{"formula": "tetragonal (P42/nmc) Hf0.5Zr0.5O2 with Ba on 3.12% of the cation sites and compensating vacancies on 1.56% of the O sites", "case": "clamped to the polar phase's (001) plane at -1% biaxial strain, in its own lowest orientation, one quasi-random Zr16Hf15BaO63 cell", "xc": "r2SCAN+rVV10", "remark": "the tetragonal cell is distorted, and is tetragonal only on average", "density [g/cm³]": 8.168, "effective polar phonon frequency [cm-1]": 247}
{"formula": "vacancy-compensated Mg-doped Hf0.5Zr0.5O2 (monoclinic, P21/c) with 3.12% Mg on cation sites and 1.56% vacancies on O sites", "case": "epitaxially strained to the (001) plane of the polar phase at +2% biaxial strain, in its own lowest-energy orientation, single Zr16Hf15MgO63 SQS", "xc": "LDA", "remark": "not checked against measurements", "energy relative to the polar Pca21 film [meV per formula unit]": -74.6}
{"formula": "SrRuO3/t-PbTiO3 (P4mm)/SrRuO3 (001) junction with SrO-terminated electrodes at zero bias (short circuit)", "case": "17 cation planes thick, ending in TiO2, cubic perovskite SrRuO3 strained to fit the film, abrupt single-domain model, with Zr in place of all the outermost cations at its top interface, polarized toward the top interface", "xc": "PBEsol with a finer k-mesh on r2SCAN+rVV10 geometries", "remark": "the same calculation in HSE06 missed its lab check; sensitive to spin; a band edge is near the Fermi level in r2SCAN+rVV10, so carriers may spill into the film", "electron barrier (interface that the polarization points away from) [eV]": 1.39, "electron barrier (interface that the polarization points toward) [eV]": 0.03, "hole barrier (interface that the polarization points away from) [eV]": 0.24, "hole barrier (interface that the polarization points toward) [eV]": 1.60}
{"formula": "cubic zinc selenide", "case": "silicon substitutional on selenium", "xc": "r2SCAN with HSE06 band edges", "remark": "a further charge may be stable", "lowest stable charge [e]": -2}
{"formula": "aluminum", "sg": "Fm-3m, No. 225", "case": "brittle cleavage along a (111) sheet of Ga solutes occupying Al lattice sites, Γ_Ga = 3.63 nm⁻² (1 per 4 primitive 2D cells), cell charge q = 0, cleaved between atomic planes spaced by 2.30 Å", "xc": "r2SCAN", "remark": "not checked against measurements", "change in the rigid work of separation per Ga atom (from the pure crystal's) [eV]": -0.26, "peak traction (in rigid separation) [GPa]": 12.4, "relative change in the peak traction (from the pure crystal's) [%]": -9.1}
{"formula": "gas-phase dissociation Sn(dmamp)⁻ (rearranged) → Sn⁻ + dmamp", "case": "dmamp: 1-dimethylamino-2-methyl-2-propoxo", "xc": "ωB97M-V//ωB97X-D3(BJ)", "remark": "not checked against measurements", "dissociation energy at 0 K [eV]": 3.03}
{"formula": "electron-impact polar dissociation of IrO gas to O⁻ + Ir⁺", "xc": "r2SCAN-D4//ωB97X-D3(BJ)", "remark": "not checked against measurements; a ground state's spin is unsure", "thermochemical threshold energy at 0 K [eV]": 12.29}
{"formula": "hydrogen-passivated Si(100)-2×1 surface with one H bonded to each dimer Si atom", "case": "reaction Si-H* + ZrCl4 → Si-Cl* + ZrHCl3 (ligand's swap with surface hydrogen), periodic cell with a 1.18 nm² cross section", "xc": "HSE06-D3(BJ)//r2SCAN+rVV10 with a ωB97M-V cluster correction", "remark": "not checked against measurements", "activation barrier (from the adsorbed state) [eV]": 1.18, "transition-state energy (relative to the separated reactants) [eV]": 0.57, "reverse barrier (from the adsorbed products) [eV]": 0.34, "overall barrier (largest rise from any state to a later one, desorption included) [eV]": 1.71}
{"formula": "amorphous InGaZnO_x (In/Ga/Zn molar ratio 2/1/3)", "case": "Zn atom (bonded to 4 O at 1.96 to 2.08 Å), undefected host, quenched structure no. 1", "xc": "HSE06 on r2SCAN geometries", "remark": "such values missed their lab check; a learned potential made the glass; the sign means little, as η is near 1", "quadrupole coupling C_Q of ⁶⁷Zn [MHz]": 18.9}
{"formula": "amorphous Al2O3 surface with an OH density of 7.2 nm⁻²", "case": "reaction Mo(CO)6 → Mo(CO)5* + CO at a full inhibitor layer of hexanethiol (bound by HexSH + OH* → C6H13S* + H2O; 4.5 per nm²), A = 1.11 nm², P = 10 Pa", "xc": "transition-state theory on rev-vdW-DF2//r2SCAN+rVV10", "remark": "not checked against measurements; from a constrained structure, not a true saddle; one patch of a glass that a learned potential made; the final products' energy is unknown; the slab has a lower form; with estimated vibrations", "log10 of the net rate per site in s⁻¹, ignoring competing reactions (150 °C)": -59.2, "log10 of the net rate per site in s⁻¹, ignoring competing reactions (250 °C)": -48.0, "log10 of the net rate per site in s⁻¹, ignoring competing reactions (350 °C)": -40.3}
{"formula": "Ru(0001) (bare) versus SiOCH, represented by methylated amorphous SiO2 with 2.8 Si–CH3 and 1.4 OH per nm²", "case": "initial uptake of (2,4-dimethylpentadienyl)(ethylcyclopentadienyl)ruthenium after the inhibitor (dimethylamino)trimethylsilane (100 Pa; a layer with a one-molecule gap in each cell wherever it stays, which leaves SiOCH with none), p_precursor = 10 Pa", "xc": "transition-state theory on rev-vdW-DF2//r2SCAN+rVV10 (no better than guessing on published processes)", "remark": "this method missed its lab check on sticking probabilities; first steps on ideal surfaces, not a film's selectivity; one patch of a glass that a learned potential made; the slab may have a lower form; this approach missed its lab check on selectivity; uptake on Ru(0001) may be too high; uptake on SiOCH may be too low", "log10 of the uptake rate on Ru(0001) over that on SiOCH (250 °C)": 10.9, "log10 of the uptake rate on Ru(0001) over that on SiOCH (350 °C)": 9.7}
{"formula": "a single Cu adatom at a close-packed step, with Ru in every second site of its edge, of Cu(100)", "xc": "PBEsol", "remark": "the same calculation in r2SCAN+rVV10 missed its lab check on barriers; the added element's arrangement is assumed", "hopping barrier on the upper terrace [eV]": 0.640, "hopping barrier along the step's foot [eV]": 0.337, "barrier for descending the step by a hop, from its upper edge [eV]": 0.764, "Ehrlich-Schwoebel barrier by a hop (descent saddle less terrace saddle) [eV]": -0.085, "barrier for descending the step by exchange, from its upper edge [eV]": 0.453, "Ehrlich-Schwoebel barrier by exchange (descent saddle less terrace saddle) [eV]": -0.395}
{"formula": "amorphous InZnO_x (In/Zn = 1/3)", "case": "In atom (neighbours O at 2.11, 2.11, 2.13, 2.13 and 2.18 Å; nearest metal Zn at 3.00 Å; 3.53 Å from the defect) at interstitial H (charge 0; as H on metal; nearest metals Zn at 1.7 Å, Zn at 2.1 Å, Zn at 2.5 Å, Zn at 2.8 Å and Zn at 3.1 Å)", "xc": "r2SCAN", "remark": "a learned potential made the glass; the structure isn't a minimum in HSE06; this method's Ga and In couplings were 30 to 70% too small in two measured radicals; the isotropic part lacks core polarization; this form is never the stable one in HSE06", "isotropic ¹¹⁵In hyperfine coupling [MHz]": -22.2, "principal ¹¹⁵In hyperfine value (smallest in size) [MHz]": -21.5, "principal ¹¹⁵In hyperfine value (middle in size) [MHz]": -22.1, "principal ¹¹⁵In hyperfine value (largest in size) [MHz]": -22.9}
{"formula": "the gas-phase dissociation InMe3(thf) → InMe3 + THF", "case": "thf: tetrahydrofuran", "xc": "ωB97M-V//ωB97X-D3(BJ)", "remark": "not checked against measurements", "bond dissociation energy at 0 K [eV]": 0.61}
{"formula": "t-HfO2 (112) slab in vacuum (P42/nmc, 8 cation layers)", "case": "reference cell for hkl: 3.6 × 3.6 × 5.2 Å, adsorbate loading per face: 1 H2O per 36 Å²", "xc": "r2SCAN+rVV10", "remark": "not checked against measurements; it may have no barrier to the lower form; only metastable", "surface stress along the cell's 5.04 Å edge (positive if tensile) [N/m]": -2.11, "surface stress perpendicular to the cell's 5.04 Å edge (positive if tensile) [N/m]": 3.23, "magnitude of the shear surface stress along the cell's 5.04 Å edge [N/m]": 0.61}
{"formula": "Si3N4", "case": "recoiling N atom, β-Si3N4 structure, on a threefold axis, bonded to 3 Si, 182-atom cell at 0 K, kicked about 3° off [0001], 87° from pointing at a bonded neighbour, on a line that passes 0.1 Å from the N atom 2.9 Å ahead, one trajectory after a recoil of 17.2 eV", "xc": "r2SCAN molecular dynamics", "kinetic energy of the struck atom (at 2.94 fs) [eV]": 16.08, "kinetic energy of the struck atom (at 3.7 fs) [eV]": 15.41, "kinetic energy of the struck atom (at 5.27 fs) [eV]": 13.57, "kinetic energy of the struck atom (at 7.85 fs) [eV]": 10.12, "kinetic energy of the struck atom (at 11.98 fs) [eV]": 6.76, "kinetic energy of the struck atom (at 17.49 fs) [eV]": 1.38}